Computed values

HSE06 on r²SCAN geometries gives an In atom (bonded to 5 O at 2.05 to 2.30 Å) in underdense amorphous InGaZnO4 of density 5.53 g/cm³ (sample 6, generated by quenching, no defect introduced) (remark: such values missed their lab check, which had only other elements; a learned potential made the glass) a quadrupole coupling constant C_Q of ¹¹⁵In of 204 MHz.